Calculated properties

fcc Zr (110), 4.7 Å thin film by PBEsol → work function 3.35 eV; vs expt.: Zr (phase not stated): work function 4.12 eV (Richardson plot, bulk metal, thermionic emission)
Zr3Se2Te4 in P-3m1, Sn-for-Zr substitution (next to 6 Te), 1-in-12 replacement by rVV10 → mean density of states in a window of roughly ±0.4 eV centred on EF 0.359 states/eV per atom
Cr3Ni3C2N2 in Cm by BEEF-vdW (remark: doubtful) → E_form 0.08 eV atom⁻¹
1T-TiS2 in P-3m1, I substituting for S, 1 in 18 by rVV10 → mean density of states in a window of roughly ±0.4 eV centred on EF 0.454 states/eV per atom
Hf3Zr2C5 in I4/mmm, (110) surface, 4.6 Å film by r2SCAN → work function 3.00 eV
YFe6Si6 in P6/mmm, Sn substituting for Si (site 2 of 3), 1 in 18 by r2SCAN → unit cell dimension a 4.981 angstrom, cell length c 7.995 angstrom, average distance from the impurity site to the 6 nearest atoms 2.544 angstrom, relative change in volume per atom 2.083 %
HfTiP in P31m, neutral vacancy on the Ti sublattice, 27-atom supercell, referenced to the pure elements by r2SCAN → E_f 1.47 eV
Bi4TeSe3S2 in Cm by r2SCAN+D3(BJ) → mean atomic volume 29.0 A^3/atom